Computed values

caesium aluminate in Fd-3m by r2SCAN => mean Bader charge (Cs) 0.83 e, mean Bader charge (Al) 2.57 e, mean Bader charge (O) -1.70 e
Ba2CuWO6 in C2/m by HSE06 => theoretical least direct gap 3.56 eV, theoretical band gap with spin-orbit coupling 3.53 eV
Ti-Cu-Ga-Al compound Ti2Cu4GaAl in P4/mmm by r2SCAN => elastic constant (C11) 264 GPa, elastic constant (C12) 52.8 GPa, elastic constant (C13) 134 GPa, elastic constant (C33) 183 GPa, elastic constant (C44) 106 GPa, elastic constant (C66) 25.1 GPa
C12H19CuN5O2S in P-1 by HSE06 => theoretical band gap 3.0 eV
Co-Mo-Al compound Co2MoAl in P4/mmm by r2SCAN => states at the Fermi level per eV per atom of its element (Co 3d) 0.30, states at the Fermi level per eV per atom of its element (Mo 4d) 0.50, states at the Fermi level per eV per atom of its element (Al 3p) 0.080
Y-Ir-Cu compound Y6IrCu2 in Immm by r2SCAN => plasma frequency 1.94 eV, rms Fermi velocity 2.07 ×10⁵ m/s, resistivity times mean free path 29.5 ×10⁻¹⁶ Ω m², lowest plasma frequency 1.53 eV, highest plasma frequency 2.29 eV, resistivity times mean free path along best axis 21.7 ×10⁻¹⁶ Ω m²
Ca2Co2As2N in C2/m by r2SCAN => field gradient Vzz (N) -1.06 ×10²¹ V/m², field gradient's asymmetry (N) 0.26, quadrupole coupling size (N) 0.523 MHz, highest NQR line (N) 0.427 MHz
CaPdAuSi2 (calcium palladium gold silicide) in I-4m2 by r2SCAN => permittivity at 633 nm (ε1) -5.7, permittivity at 633 nm (ε2) 12
LuSeF in Pnma by r2SCAN => electron density of states mass 4.8 m_e, effective density of conduction states at 300 K 2.7e+20 per cm³, distance to the next conduction band 0.00 eV, hole mass 0.72 m_e, hole density of states mass 0.95 m_e, effective density of valence states at 300 K 2.3e+19 per cm³
Ca-Sc-Pt compound CaSc5Pt6 in Cmmm by r2SCAN => reflectance (450 nm) 31 %, reflectance (550 nm) 57 %, reflectance (633 nm) 60 %, reflectance (650 nm) 62 %
Y2Cu4AlGe3 (yttrium copper aluminum germanide) in P-4m2 by r2SCAN => plasma frequency 4.46 eV, rms Fermi velocity 6.45 ×10⁵ m/s, resistivity times mean free path 16.8 ×10⁻¹⁶ Ω m², lowest plasma frequency 3.87 eV, highest plasma frequency 4.73 eV, resistivity times mean free path along best axis 15.1 ×10⁻¹⁶ Ω m²
Sr5Ir3O12 (strontium iridium oxide) in P-62m by r2SCAN => states at the Fermi level 0.19 per eV per atom